Simulation summary

Sr2AuZn3 (Fmmm), neutral Zn vacancy (site 1 of 2), supercell size: 36 atoms
functional: r2SCAN+SOC
electronic DOS in a window of about ±0.4 eV centered on the Fermi energy: 0.579 states/eV per atom

Rh3Ni2 (I4/mmm)
functional: DFT-PBEsol
remark: doubtful: the cells may be in different spin or electronic states, so their differences needn't come from the stated change
electronic DOS in a window of about ±0.4 eV centered on the Fermi energy: 1.707 states/eV per atom

Mg3Y3IrZn2 (P31m), neutral Zn-on-Y antisite, supercell size: 27 atoms
functional: DFT-HSE06
electronic DOS in a window of about ±0.4 eV centered on the Fermi energy: 0.667 states/eV per atom

Ti5Ge (C2/m)
functional: r2SCAN+SOC
electronic DOS in a window of about ±0.4 eV centered on the Fermi energy: 1.131 states/eV per atom

TiTaV2Ge2 (P4mm)
functional: MS-B86bl
electronic DOS in a window of about ±0.4 eV centered on the Fermi energy: 0.483 states/eV per atom

B2 PdIn, Sn replacing Pd, substituted fraction x = 1/16
functional: optB86b-vdW
electronic DOS in a window of about ±0.4 eV centered on the Fermi energy: 0.339 states/eV per atom

HfZr6In (P4/mmm)
functional: TM
electronic DOS in a window of about ±0.4 eV centered on the Fermi energy: 1.219 states/eV per atom

Nb2AlC MAX phase
functional: HSE12s
electronic DOS in a window of about ±0.4 eV centered on the Fermi energy: 0.295 states/eV per atom

Y2Ir5P2 (P4/mmm)
functional: DFT-r2SCAN
electronic DOS in a window of about ±0.4 eV centered on the Fermi energy: 0.331 states/eV per atom

RuCuAl3 (I4mm), neutral O at an interstitial site, supercell size: 25 atoms
functional: DFT-PBEsol
electronic DOS in a window of about ±0.4 eV centered on the Fermi energy: 0.276 states/eV per atom

Mg2HfPt3 (P-3m1), neutral Pt-on-Hf antisite, supercell size: 36 atoms
functional: DFT-HSE06
electronic DOS in a window of about ±0.4 eV centered on the Fermi energy: 0.364 states/eV per atom

MgGa5O8 (F-43m), N replacing O (next to 4 Ga), x_N = 12.5%
functional: DFT-PBEsol
electronic DOS in a window of about ±0.4 eV centered on the Fermi energy: 0.000 states/eV per atom

ScNiAl (P31m), Ge replacing Al, substituted fraction x = 1/9
functional: HSEsol
electronic DOS in a window of about ±0.4 eV centered on the Fermi energy: 0.494 states/eV per atom

EuIrAl4Si2 (P4/mmm), Rh replacing Ir, substituted fraction x = 1/4
functional: DFT-r2SCAN
electronic DOS in a window of about ±0.4 eV centered on the Fermi energy: 0.440 states/eV per atom
spin polarization near the Fermi level: 48.58 %
cell spin magnetic moment: 27.35 μB
max. atomic spin moment ms: 6.826 μB

Pd15AuIn4 (P4/mmm), neutral In vacancy (site 1 of 2), supercell size: 40 atoms
functional: SG4
electronic DOS in a window of about ±0.4 eV centered on the Fermi energy: 0.923 states/eV per atom

Nb3VN4 (P3m1)
functional: r2SCAN-L
electronic DOS in a window of about ±0.4 eV centered on the Fermi energy: 0.490 states/eV per atom

Sc4Ga3Ge (Pmm2)
functional: BEEF-vdW
electronic DOS in a window of about ±0.4 eV centered on the Fermi energy: 0.742 states/eV per atom

HfV3Ga2N2 (P3m1)
functional: HSEsol
electronic DOS in a window of about ±0.4 eV centered on the Fermi energy: 0.437 states/eV per atom

Ti3CAsN (P-3m1)
functional: DFT-PBEsol
electronic DOS in a window of about ±0.4 eV centered on the Fermi energy: 0.398 states/eV per atom

TaMoRu3Pt3 (P-6m2), Ag replacing Ru, substituted fraction x = 1/9
functional: r2SCAN+rVV10
electronic DOS in a window of about ±0.4 eV centered on the Fermi energy: 0.595 states/eV per atom

CaY3Ag4 (P4/mmm), neutral Ag-on-Y antisite (site 2 of 3), 32-atom cell
functional: r2SCAN+rVV10
electronic DOS in a window of about ±0.4 eV centered on the Fermi energy: 0.651 states/eV per atom

Ca5InSi2 (Fmmm), neutral Ca vacancy (7-fold site), supercell size: 32 atoms
functional: DFT-r2SCAN
remark: doubtful: the average over energy may be far from the value at the Fermi level itself, and can even change the other way
electronic DOS in a window of about ±0.4 eV centered on the Fermi energy: 0.625 states/eV per atom

Sc4O (Pm-3m)
functional: DFT-PBEsol
electronic DOS in a window of about ±0.4 eV centered on the Fermi energy: 1.368 states/eV per atom

BaRu2O6 (P-31m)
functional: DFT (LDA)
remark: doubtful: the average over energy may be far from the value at the Fermi level itself, and can even change the other way
electronic DOS in a window of about ±0.4 eV centered on the Fermi energy: 0.585 states/eV per atom